Calculated properties

| compound | symmetry | case | method | remark | result |
|---|---|---|---|---|---|
| monoclinic IGZO | P2/m, #10 | (V_{In}–Si_{Ga}) defect complex, Ga and Zn ordered in rows, charge -1, spin 1/2, on the In site with 6 O at a mean 2.19 Å, about C1 symmetry, nucleus: Zn with 5 O at 1.96 to 2.18 Å, 2.02 Å from the atom with the most spin | r2SCAN on HSE06 geometries | - | CQ(⁶⁷Zn) 8.24 MHz; spin-up minus spin-down electron count in the atom's Voronoi cell 0.020 electrons |
| hcp Ru(0001) / 3 atomic planes of Ta-terminated rock-salt TaN(111) / CsCl-type RuAl(110) junction | - | stack listed bottom to top, 21:16:11 surface unit cells, maximum strain 2.7%, twist between close-packed rows of successive crystals 11° then 11° | LAK + Landauer transport | the same calculation in r2SCAN missed its lab check on sharp joins of pure metals; an idealized interface | area-specific resistance 1.98 fΩ m²; mean reflection coefficient for electrons arriving from the bottom Ru layer 77.5 %; mean reflection probability, electrons incident from upper RuAl 72.0 %; area-normalized Landauer conductance 0.3778 ×10¹⁵ S/m² |
| Al2O3 layer on the 4H-SiC(0001) surface | - | Al atom (bonded to 5 O at 1.75 to 1.94 Å; 1.6 Å into the amorphous Al2O3 from the interface at the C face (000-1) of 4H-SiC) in a stack | HSE06 ΔSCF | atoms' shifts narrowly missed their lab check; one small model of the interface; the frozen core made Al's shifts 12% off in test molecules | Al 2p core-electron binding energy shift (ΔCEBE), with the a-Al2O3 interior average set to zero -0.38 eV |
| vacancy–substitutional complex V_Se–Mn_Mo in a freestanding 2H-MoSe2 sheet | - | - | rev-vdW-DF2 | its spin or shape changed in this method; not checked against measurements | complex binding energy for neutral pair from neutral constituents (positive = bound) 0.76 eV |
| gas-phase reaction Ba(NMe2)2 → BaH(NMe2) + MeN=CH2 | - | - | PBE0-D3(BJ) | not checked against measurements | enthalpy of reaction at 298 K 181.2 kJ/mol; entropy of reaction, ΔS_rxn (T = 298 K, P = 1 bar) 169 J/(mol K) |
| single Rh adatom on Rh(111) with a 3:1 Rh:Ge mixed surface layer | - | - | transition-state theory on RPBE with PBEsol's prefactor | not checked against measurements; the added element's arrangement is assumed | single-path hopping rate in the most favourable direction at 25 °C 490 s⁻¹; single-path hopping rate in the most favourable direction at 100 °C 46000 s⁻¹; single-path hopping rate in the most favourable direction at 250 °C 8.2e+06 s⁻¹; single-path hopping rate in the most favourable direction at 400 °C 1.4e+08 s⁻¹ |
| ionizing collision of an electron with a free ReOBr molecule producing ReO + Br⁺ + 2e | - | - | ωB97M-V//ωB97X-D3(BJ) | not checked against measurements; a ground state's spin is unsure; lacks the spin-orbit correction | thermochemical threshold at 0 K 15.76 eV |
| Al,Ta-codoped polar orthorhombic Hf0.5Zr0.5O2 (Pca2₁) with 6.25% Al and 6.25% Ta on the cation sites | - | zero external stress, single Hf14Zr14Al2Ta2O64 SQS cell, concerted ferroelectric switching via tetragonal geometry | DFT-LDA | the same calculation in r2SCAN+rVV10 missed its lab check; the tetragonal structure is distorted; real films switch at far lower fields | intrinsic Ec from the steepest slope of the path (forward) 12.0 MV/cm; intrinsic coercive field from max. dE/dP along the path, backward switching 13.9 MV/cm |
| reaction Al(iPr-amd)(CH3)2* → Al(iPr-amd)(CH3)* + CH3* on Cu(111) | - | iPr-amd: N,N'-diisopropylacetamidinate | rev-vdW-DF2 | - | Al-C bond length in the transition state (breaking bond) 2.43 Å; abs(ν_imag) at the TS, rigid slab 136 cm-1; Q_ads^TS (Bader, net) 0.23 e; ZPE difference between transition state and initial state 0.02 eV |
| acid hydrolysis of the Si–C bond in Si(CH2SiH3)2(OH)-CH2SiH3 (a cluster model of SiC or SiCO) by H3O⁺ in aqueous solution | - | reactants plus 3 explicit H2O, etchant conc. 1 M, dissociative mechanism | ωB97M-V/C-PCM//B3LYP-D4 | this method missed its lab check; the change with temperature is unreliable; probably too high, as the hydronium must stay beside the bond | decadic logarithm of the Eyring–Polanyi rate per bond in s⁻¹ at 80 °C with etchant at 1 mol dm⁻³ -11.5; decadic logarithm of the Eyring–Polanyi rate per bond in s⁻¹ at 160 °C with etchant at 1 mol dm⁻³ -8.9 |
| amorphous Ga-Zn mixed oxide with a molar Ga-to-Zn ratio of 1:5 | - | O atom (bonded to 4 Zn at 1.89 to 1.96 Å), defect-free, melt-quenched sample 1 | r2SCAN meta-GGA | such values missed their lab check; a learned potential made the glass | C_Q (e²qQ/h) of ¹⁷O -1.25 MHz; quadrupolar asymmetry parameter ηQ 0.29 |
| bare Ru(0001) slab | - | tricarbonyl(trimethylenemethane)ruthenium adsorbed on a full inhibitor layer of butanal (bound by butanal → C4H7O* + ½ H2; 3.8 per nm²), less one molecule per cell,, 1.57 nm² surface unit cell | r2SCAN+rVV10 | - | shortest O–Ru distance between the molecule and the surface (O in the molecule, Ru in the surface) 2.44 Å; height of the precursor Ru atom above the topmost heavy atom of the undisturbed layer 0.9 Å; net charge of the adsorbed molecule by Bader charge analysis -0.04 e |